Simulation summary

CaAg₂GeSi [I4mm] by r²SCAN+D3(BJ)-ATM -> E_form -0.32 eV per atom
LiRuSb2O6 [R3] by SevenNet-l3i5 (machine-learned potential) (remark: doubtful: it relaxed to a cell whose proportions differ from the given one's by over 8%) -> E_form -1.27 eV per atom
Ca₂SnSeS₂ [C2] by GGA-PBEsol -> E_form -1.57 eV per atom
NiPt₂Te₆ [R3̄] by LDA -> E_form -0.32 eV per atom
CaMg₆Y [P4/mmm] by HSE -> E_form -0.05 eV per atom
In₅Ga₂P₅As₂ [R3m] by r²SCAN+D3(BJ)-ATM -> E_form -0.38 eV per atom
Mg4ZnS2Se3 [Imm2] by GGA-PBEsol -> E_form -1.17 eV per atom
K₂HfCl₂I₄ [C2/m] by LAK (remark: doubtful: it includes the strain energy of another functional's geometry) -> E_form -1.78 eV per atom
CaNi₂PtAl₂ [Cmmm] by r²SCAN+rVV10 -> E_form -0.71 eV per atom
K₂ScTlI₆ [R3] by r²SCAN+D3(BJ)-ATM (remark: doubtful: it includes the strain energy of another functional's geometry) -> E_form -1.60 eV per atom
Pt2AuZn [Pmm2] by SevenNet-0 (machine-learned potential) -> E_form -0.22 eV per atom
Li₂Ga₂S₃Se [C2] by HSE -> E_form -1.13 eV per atom
Pt₂NiIn [P4/mmm] by HSE -> E_form -0.51 eV per atom
ZnRh₂In [Fm3̄m] by MS-PBEl (remark: doubtful: it includes the strain energy of another functional's geometry) -> E_form -0.43 eV per atom
Cd₂HfO₄ [C2/m] by rSCAN (remark: doubtful: it includes the strain energy of another functional's geometry) -> E_form -2.31 eV per atom
Ca₂ZnNi₂ [Immm] by vdW-DF-cx -> E_form -0.25 eV per atom
Na2MnSnSe4 [I-4] by HSE (remark: doubtful: it relaxed to a cell whose proportions differ from the given one's by over 8%) -> E_form -0.93 eV per atom
ZrAuCuSn [F4̄3m] by rev-vdW-DF2 (remark: doubtful: it includes the strain energy of another functional's geometry) -> E_form -0.24 eV per atom
Sr₂Li₂AsPO₈ [Amm2] by r²SCAN+D3(BJ) (remark: doubtful: it includes the strain energy of another functional's geometry) -> E_form -2.58 eV per atom
ScNbMn₂ [P4/mmm] by PET-OMat-S (machine-learned potential) -> E_form -0.04 eV per atom
GaAlP₂ [Pmc2₁] by GGA-PBEsol -> E_form -0.48 eV per atom
BaCuSn₃ [I4mm] by TM -> E_form -0.50 eV per atom
Li₂Ba₂SbBi [P6̄m2] by SevenNet-l3i5 (machine-learned potential) -> E_form -0.89 eV per atom
LaN2 [I4/mmm] by r²SCAN -> E_form -0.99 eV per atom
Sc₂LiCuO₄ [R3̄m], superlattice period 1 + 1 by GGA-PBEsol -> E_form -2.68 eV per atom
NaCaCdBi [F4̄3m] by PET-OMAD-S (machine-learned potential) -> E_form -0.46 eV per atom
K3RbBeP2 [R3m] by r²SCAN -> E_form -0.51 eV per atom
In₂Ga₂AlP₅ [R3m] by HSE (remark: doubtful: it includes the strain energy of another functional's geometry) -> E_form -0.44 eV per atom
YCoH6 [R-3m] by GGA-PBEsol -> E_form -0.44 eV per atom
Sn₃GeSe₈ [C2] by r²SCAN -> E_form -0.37 eV per atom
Cs₂SrSe₂O₈ [R3̄m] by HSE -> E_form -1.56 eV per atom
Hg2AgAlS4 [I-42m] by PET-OMAD-S (machine-learned potential) -> E_form -0.47 eV per atom